DFT results

Q: What does DFT (r2SCAN) give for an O atom (bonded to 3 Ga; 2.85 Å from the defect) at an O vacancy (charge +2; the missing O was bonded to 2 In, 1 Ga and 1 Zn; nearest metals Zn at 2.5 Å, In at 2.5 Å, Ga at 2.7 Å, In at 2.8 Å and Zn at 3.1 Å) in amorphous InGaZnO4 (a-InGaZnO4) (remark: not checked against measurements; a learned potential made the glass; without the cell's charged background, about 0.2 eV higher per unit of positive charge; with the core hole its sign may differ)?
A: The initial-state O 1s binding energy relative to the average for oxygen in the defect-free film is -0.35 eV and the O 1s binding energy shift in the initial-state approximation, relative to the same atom without the defect is -0.39 eV.